Computed values

Neutral Fr(Rb) in FrRbSb3 in Fmmm (30-atom supercell, referenced to the pure elements) was studied in PET-MAD-S 1.6 (machine-learned potential), where its ΔEf equals 0.2 eV.

Neutral V(Si) (site 3 of 3) in ordered Sn0.4Si0.6 in I-4m2 (Si-rich limit, 30-atom supercell) was studied in HSE06 (remark: doubtful: it includes the strain energy of another functional's geometry), where its ΔEf equals 2.2 eV.

Within LDA, a neutral Li interstitial in Sc2CrSbO8 in Cmmm (24-atom cell, from the pure elements) (remark: doubtful: it includes the strain energy of another functional's geometry) is found to have a ΔEf of -3.2 eV.

Within r2SCAN, neutral V(S) (site 4 of 8) in NbW2SnS8 in P3m1 (36-atom supercell, referenced to the pure elements) (remark: doubtful: it includes the strain energy of another functional's geometry) is found to have a ΔEf of 2.3 eV.

Within PET-MAD-S 1.6+D3(BJ) (machine-learned potential), neutral V(Se) in SnSSe in P6_3mc (24-atom supercell, referenced to the pure elements) is found to have a ΔEf of 1.7 eV.

Neutral H(i) in Hf10PtSb5 in C2 (32-atom supercell, referenced to the pure elements) was studied in BLYP (remark: doubtful: it includes the strain energy of another functional's geometry), where its ΔEf equals -0.6 eV.

Neutral V(Cd) (site 1 of 3) in ordered Mg0.5Cd0.5S0.5Se0.5 in P3m1 (48-atom supercell, referenced to the pure elements) was studied in PBEsol (remark: doubtful), where its ΔEf equals 3.5 eV.

Within PET-MAD-S 1.6 (machine-learned potential), neutral As(Cu) in BaCuAs in P6_3/mmc (24-atom supercell, referenced to the pure elements) is found to have a ΔEf of 0.1 eV.

Within r2SCAN+D3(BJ)+SOC, neutral N(i) in Pd9Au2Zn in P4/mmm (24-atom supercell, referenced to the pure elements) (remark: doubtful: it includes the strain energy of another functional's geometry) is found to have a ΔEf of 1.2 eV.

Neutral V(N) (site 3 of 3) in Hf4Zr2CN5 in C2/m (36-atom supercell, referenced to the pure elements) was studied in PBEsol, where its ΔEf equals 3.3 eV.

Within SevenNet-0 (machine-learned potential), neutral V(Pd) (next to 9 Pd and 3 Zn) in Pd5Zn in P-62m (Pd-rich limit, 36-atom supercell) is found to have a ΔEf of 0.9 eV.

Within MS-B86bl, neutral N(i) in Fe6GaGe in P-6m2 (24-atom supercell, referenced to the pure elements) (remark: doubtful: it includes the strain energy of another functional's geometry) is found to have a ΔEf of 0.6 eV.

Within PET-OMAD-S (machine-learned potential), neutral Cu(Al) in TaCuAl2 in P4/mmm (32-atom supercell, referenced to the pure elements) is found to have a ΔEf of 0.5 eV.

A neutral Al vacancy in Al2BiSbO8 in Cmmm (24-atom cell, from the pure elements) was studied in r2SCAN+rVV10 (remark: doubtful: it includes the strain energy of another functional's geometry), where its ΔEf equals 14.2 eV.

Neutral V(N) (next to 3 Ta and 3 W) in TaW2CN2 in P3m1 (24-atom supercell, referenced to the pure elements) was studied in PBEsol, where its ΔEf equals 2.9 eV.

Within SevenNet-0 (machine-learned potential), neutral V(Sr) (site 2 of 4) in Sr10Bi4O3 in I4/mmm (34-atom supercell, referenced to the pure elements) is found to have a ΔEf of 0.8 eV.

Within PBEsol, neutral V(Na) (site 1 of 2) in ordered Rb0.5K1.5NaAs in P3m1 (32-atom supercell, referenced to the pure elements) is found to have a ΔEf of 1.2 eV.

A neutral N vacancy (next to 6 Zr) in HfZr3N4 in P-6m2 (32-atom cell, from the pure elements) was studied in r2SCAN+D3(BJ)-ATM, where its ΔEf equals 3.9 eV.

Within HSE06, neutral V(Al) (site 2 of 10) in AgAl5 in P3m1 (Al-rich limit, 48-atom supercell) (remark: doubtful: it includes the strain energy of another functional's geometry) is found to have a ΔEf of 0.4 eV.

Within r2SCAN+D3(BJ), a neutral O interstitial in Sr4Ga3Ge in Pmm2 (32-atom cell, from the pure elements) (remark: doubtful: it includes the strain energy of another functional's geometry) is found to have a ΔEf of -4.6 eV.

Neutral V(O) (site 3 of 4) in ordered Sr0.5Ca0.5UO4 in P2/m (24-atom supercell, referenced to the pure elements) was studied in optPBE-vdW (remark: doubtful: it includes the strain energy of another functional's geometry), where its ΔEf equals 2.6 eV.

Neutral F(i) in ordered Cd0.5Zn0.5O in Cmmm (32-atom supercell, referenced to the pure elements) was studied in GAM (remark: doubtful: it includes the strain energy of another functional's geometry), where its ΔEf equals -1.2 eV.

Within PBEsol, a neutral Ca vacancy (4-fold site) in Ca5Sn3H in Fmmm (36-atom cell, from the pure elements) is found to have a ΔEf of 2.6 eV.

Neutral Zr(Ge) in ZrGe2Si3N8 in Imm2 (28-atom supercell, referenced to the pure elements) was studied in AM05 (remark: doubtful: it includes the strain energy of another functional's geometry), where its ΔEf equals -2.0 eV.